Computed values

| Crystal | Symmetry | Functional | Remark | E_f [eV per atom] |
|---|---|---|---|---|
| CoLaNiP2 | I-4m2, No. 119 | PET-OMat-S (machine-learned potential) | - | -0.98 |
| CdSe4Zn3 | P-4m2, No. 115 | r2SCAN | - | -0.81 |
| Y2NiP | Amm2 | SevenNet-0 (machine-learned potential) | - | -0.98 |
| NaCuHgSnSSe3 | P1 | SevenNet-0 (machine-learned potential) | - | -0.45 |
| H2O6P2Zr | P-3, No. 147 | rVV10 | - | -2.24 |
| Zr2CdC | P63/mmc | HSE06 | doubtful: it includes the strain energy of another functional's geometry | -0.66 |
| SrCaAg2Ni2Si4 | C222 | HSE06 | - | -0.30 |
| B2Ir3La | P6/mmm, No. 191 | PBEsol | - | -0.65 |
| K2RbSc3Te6 | Cm, No. 8 | PET-OMat-S (machine-learned potential) | - | -1.24 |
| As4Ga4SZn | R3m, No. 160 | r2SCAN+rVV10 | - | -0.53 |
| Au3HgMg2Y2 | I4mm, No. 107 | PET-MAD-S 1.6 (machine-learned potential) | - | -0.66 |
| LiGaSTe | I212121 | PBEsol | - | -0.79 |
| P3Rh4Sr | P4/mmm, No. 123 | HSE06 | doubtful: it includes the strain energy of another functional's geometry | -1.08 |
| N2SiZn | R3m, No. 160 | PBEsol | - | -0.62 |
| AsBInP | P3m1, No. 156 | r2SCAN | - | 0.06 |
| Ba3MoO6 | C2/m, No. 12 | HSE06 | - | -2.63 |
| AsBi3Ga4 | P-43m, No. 215 | PBEsol | - | 0.00 |
| AuNb2 | P4/nmm, No. 129 | MACE-MPA-0 (machine-learned potential) | - | -0.12 |
| AgAsBa2 | R-3m, No. 166 | LDA | doubtful: it includes the strain energy of another functional's geometry | -0.58 |
| CuOSc3 | Pm-3m, No. 221 | SevenNet-l3i5 (machine-learned potential) | - | -1.40 |
| Cu5In | P-62m, No. 189 | r2SCAN | - | 0.02 |
| Cd3Mg2O6Zn | C2, No. 5 | PBEsol | - | -1.55 |
| HfNbTa | Imma, No. 74 | r2SCAN | - | 0.07 |
| Ba3HfTiSnO9 | P3m1 | LDA | doubtful: it includes the strain energy of another functional's geometry | -3.34 |